DFT results

Crystal, Case, Method, Remark, Result
N2H4 adsorbed on bare β-Ga2O3(010), "coverage 0.73 per nm², intact", r2SCAN+rVV10, "the surface is metastable, as it has a lower form", adsorption energy (negative if bound) -3.26 eV
α-cristobalite SiO2(101) with 4.9 Si-CH3 per nm² and adsorbed OH, "non-dissociative adsorption, θ = 0.61 nm⁻²", rev-vdW-DF2//r2SCAN+rVV10, "not checked against measurements; at best metastable, as a reacted form is lower in r2SCAN+rVV10", adsorption energy (negative if bound) -0.32 eV
SiCl2I2 adsorbed on Si-terminated ZrSi2(021) (axes c < a < b), -, r2SCAN+rVV10//rev-vdW-DF2, the same calculation in rev-vdW-DF2 missed its lab check, "adsorption energy (negative if bound) -0.62 eV; formation energy (against HCl(g), SiH4(g), HI(g) and H2(g)) -3.61 eV"
WF6 on hydroxylated monoclinic HfO2(-111) with 2.3 terminal and 2.3 bridging OH per nm², "non-dissociative adsorption, θ = 0.76 nm⁻²", HSE06-D3//r2SCAN+rVV10, not checked against measurements, adsorption energy (negative if bound) -2.52 eV
CH3CH(CH3)OH* on Co(0001), -, optB88-vdW//rev-vdW-DF2, the same calculation in rev-vdW-DF2 missed its lab check, "adsorption energy (negative if bound) -0.78 eV; formation energy (against CH4(g), H2O(g) and H2(g)) 1.34 eV"
CH3CHCHC(CH3)O adsorbed on Al/Ni-terminated NiAl(110), -, rev-vdW-DF2, this method missed its lab check, "adsorption energy (negative if bound) -1.34 eV; formation energy (against CH4(g), H2O(g) and H2(g)) 4.06 eV"
B(OiPr)3 adsorbed on bare Cu(111), "non-dissociative adsorption, θ = 0.67 nm⁻²", vdW-DF2, the same calculation in r2SCAN+rVV10 missed its lab check, adsorption energy (negative if bound) -0.68 eV
tBuOH adsorbed on bare Rh(111), "non-dissociative adsorption, θ = 1.01 nm⁻²", rev-vdW-DF2, the same calculation in r2SCAN+rVV10 missed its lab check, adsorption energy (negative if bound) -0.83 eV
In(acac)3 adsorbed on bare bixbyite In2O3(111), "non-dissociative adsorption, θ = 0.56 nm⁻²", rev-vdW-DF2//r2SCAN+rVV10, "not checked against measurements; partly dissociated, with a bond stretched by over 18%", adsorption energy (negative if bound) -2.54 eV
O3 on O-precovered Ir(111) (9.7 O/nm²), supercell area of 1.03 nm², optB88-vdW//rev-vdW-DF2, "the same calculation in rev-vdW-DF2 missed its lab check on clean surfaces; the layer rearranges into a higher form than its reference, and a lower one may exist; it may split as it lands; the search may have missed a lower arrangement of the layer", adsorption energy (negative if bound) -1.63 eV
"phenol adsorbed on Si(100)-(2×1), with one OH and one H on each dimer, and every OH on the same side of the row", "non-dissociative adsorption, θ = 0.85 nm⁻²", HSE06-D3//r2SCAN+rVV10, not checked against measurements, adsorption energy (negative if bound) -0.88 eV
Hf(NEtMe)4 adsorbed on a free monolayer of MoS2, "coverage 0.72 per nm², intact", RPBE-D3//r2SCAN+rVV10, not checked against measurements, adsorption energy (negative if bound) -0.97 eV
NH3 adsorbed on OH-terminated amorphous InGaZnO4 (6.9 OH nm⁻²), "non-dissociative adsorption, θ = 0.86 nm⁻²", RPBE-D3//r2SCAN+rVV10, "not checked against measurements; one small patch, and a learned potential made the glass; the surface is metastable, as it has a lower form", adsorption energy (negative if bound) -0.79 eV
Hf(OiPr)4 adsorbed on amorphous Al2O3 with 7.2 OH per nm², "non-dissociative adsorption, θ = 0.45 nm⁻²", RPBE-D3//r2SCAN+rVV10, "not checked against measurements; one small patch, and a learned potential made the glass; counts from the monomer, though the vapour can be largely dimers; the surface is metastable, as it has a lower form", adsorption energy (negative if bound) -2.14 eV
H2S adsorbed on freestanding monolayer h-BN, "non-dissociative adsorption, θ = 0.74 nm⁻²", RPBE-D3//r2SCAN+rVV10, not checked against measurements, adsorption energy (negative if bound) -0.17 eV
AlF3/IrAl(110) with mixed Al/Ir termination, -, optB88-vdW//rev-vdW-DF2, the same calculation in rev-vdW-DF2 missed its lab check, "adsorption energy (negative if bound) -2.30 eV; formation energy (against Al(s), HF(g) and H2(g)) -6.36 eV"
BuOH adsorbed on β-Si3N4(0001) with 6.0 NH2 and 6.0 NH per nm², "coverage 0.67 per nm², intact", rev-vdW-DF2//r2SCAN+rVV10, not checked against measurements, adsorption energy (negative if bound) -0.62 eV
F adatom on Al-terminated Al3Ti(110), -, rev-vdW-DF2, this method missed its lab check, adsorption energy (negative if bound) -5.39 eV; formation energy (against HF(g) and H2(g)) -1.50 eV
"TiCl4 on Si-precovered (8.8 nm⁻²), Si-terminated C54-TiSi2(111)", supercell area of 1.36 nm², RPBE//rev-vdW-DF2, the same calculation in rev-vdW-DF2 missed its lab check on clean surfaces, adsorption energy (negative if bound) 0.35 eV; change in adsorption energy from the clean surface (positive if weaker) -0.33 eV
"monatomic Cl adsorbed on the NH2- and H-covered (10-10) face of GaN (one NH2 on every outermost Ga, one H on every outermost N)", adsorbate surface density 1.01 × 10¹⁸ m⁻², RPBE-D3//r2SCAN+rVV10, not checked against measurements, adsorption energy (negative if bound) -1.59 eV; adsorption energy (against half a free Cl2 molecule) -0.29 eV
Ru(chd)(CO)3 adsorbed on Ru(0001) precovered with 7.5 NH per nm², "1.59 nm² cell, chd: 1,3-cyclohexadiene", rev-vdW-DF2, this method missed its lab check on clean surfaces, adsorption energy (negative if bound) -2.92 eV; change in adsorption energy from the clean surface (positive if weaker) 0.82 eV
Al(CH3CH(CH2)CH3)2F adsorbed on Al-terminated Al3Ta(110), -, r2SCAN+rVV10//rev-vdW-DF2, the same calculation in rev-vdW-DF2 missed its lab check, "adsorption energy (negative if bound) -2.16 eV; formation energy (against Al(s), CH4(g), HF(g) and H2(g)) 2.26 eV"
SiBr3I on Si-terminated TiSi(210) (b < c < a setting), -, RPBE//rev-vdW-DF2, "the same calculation in rev-vdW-DF2 missed its lab check; some starts fell apart, so it may be short-lived", "adsorption energy (negative if bound) 0.04 eV; formation energy (against HBr(g), SiH4(g), HI(g) and H2(g)) -2.51 eV"
CH3NCH2 adsorbed on Si-terminated tetragonal MoSi2(112) precovered with 1.6 N(CH3)2 per nm², supercell area of 1.24 nm², optB88-vdW//rev-vdW-DF2, the same calculation in rev-vdW-DF2 missed its lab check on clean surfaces, adsorption energy (negative if bound) -1.61 eV; change in adsorption energy from the clean surface (positive if weaker) 0.05 eV
Pt(MeCp)Me3 adsorbed on bare bixbyite Y2O3(111), "non-dissociative adsorption, θ = 0.52 nm⁻²", HSE06-D3//r2SCAN+rVV10, "not checked against measurements; partly dissociated, with a bond stretched by over 18%", adsorption energy (negative if bound) -1.65 eV
adsorbed CO2 on Mo(110) with preadsorbed CO at 7.1 per nm², supercell area of 1.12 nm², rev-vdW-DF2, this method missed its lab check on clean surfaces, adsorption energy (negative if bound) -1.01 eV; change in adsorption energy from the clean surface (positive if weaker) 0.54 eV
PH3/In0.5Ga0.5As(110) adsorption system with a bare substrate, "non-dissociative adsorption, θ = 0.69 nm⁻²", HSE06-D3//r2SCAN+rVV10, the same calculation in r2SCAN+rVV10 missed its lab check; the alloy is an ordered stand-in, adsorption energy (negative if bound) -0.94 eV
"N2O/H/Si0.5Ge0.5(100)-(2×1) with 1 ML H, i.e. one H per surface dimer atom", "non-dissociative adsorption, θ = 0.82 nm⁻²", RPBE-D3//r2SCAN+rVV10, "not checked against measurements; one random arrangement of the alloy; at best metastable, as a reacted form is lower in r2SCAN+rVV10", adsorption energy (negative if bound) -0.16 eV
HI adsorption complex on clean W(110), "non-dissociative adsorption, θ = 0.88 nm⁻²", r2SCAN+rVV10, "this method missed its lab check; at best metastable, as a reacted form is lower in r2SCAN+rVV10", adsorption energy (negative if bound) -0.98 eV
"B2H6 adsorbed on hydroxylated monoclinic ZrO2(-111), with 4.5 bridging OH per nm²", "coverage 0.75 per nm², intact", r2SCAN+rVV10, "not checked against measurements; at best metastable, as a reacted form is lower in r2SCAN+rVV10", adsorption energy (negative if bound) -0.54 eV
RuH2(PF3)4 adsorbed at the Ru/Si-terminated (110) face of CsCl-type RuSi, -, RPBE//rev-vdW-DF2, the same calculation in rev-vdW-DF2 missed its lab check, "adsorption energy (negative if bound) 0.96 eV; formation energy (against Ru(s), HF(g), PH3(g) and H2(g)) -4.77 eV"
clean anatase TiO2(101) with adsorbed Br2, "non-dissociative adsorption, θ = 0.86 nm⁻²", rev-vdW-DF2//r2SCAN+rVV10, not checked against measurements, adsorption energy (negative if bound) -0.42 eV